Calculated properties

Within DLPNO-CCSD(T)/CBS//B3LYP-D4 plus ωB97M-V/SMD solvation, neutral aqueous hydrolysis of In(OH)2(H2O)–PH2 (a cluster mimicking InP) at the In–P bond (extra explicit H2O: 3, medium: pure water, reaction: hydrolysis) (remark: this method missed its lab check; the metal has fewer neighbors than in many solids, so may react far more easily than its film; the metal may hold too few waters; ωB97M-V's barriers on metals are below measured ones) is found to have a per-bond log10 TST rate (rate in s⁻¹) in water alone at T = 25 °C of -3.7.
Within optB88-vdW//rev-vdW-DF2, Pt(CH3)3Cp adsorbed on Pt(111) (remark: the same calculation in rev-vdW-DF2 missed its lab check on binding energies) is found to have a free energy of adsorption with harmonic vibrational contributions at 200 °C and 10 Pa of 0.11 eV, a free energy of adsorption with harmonic vibrational contributions at 300 °C and 10 Pa of 0.40 eV and a free energy of adsorption with harmonic vibrational contributions at 400 °C and 10 Pa of 0.68 eV.
the reaction Ir(cod)* → Ir(cyclo[CCH2CH2CHCHCH2CH2CH])* + H* on Ir(100) (cod: 1,5-cyclooctadiene) was studied in rev-vdW-DF2 (remark: this method missed its lab check), where its activation energy (Ea) relative to the adsorbed reactant state equals 0.55 eV.
Within r2SCAN+rVV10, a surface Zr atom (bonded to 6 O, and to F of the adsorbate; 1.6 Å below the adsorbate-free surface's top heavy atom) beside intact adsorbed BF3 on surface-hydroxylated m-ZrO2(-111) (4.5 OH_br/nm²) (surface coverage 0.75 nm⁻²) (remark: a bond of the surface opens) is found to have a shortest Zr–O bond length of 2.00 Å, a Zr-O bond length (max) of 2.39 Å and a r(Zr_surf–F_ads) of 2.37 Å.